SCAN run on TiTa5Ru6 [P2/m] finished: mean density of states in a window of roughly ±0.4 eV centred on EF = 0.551 states/eV per atom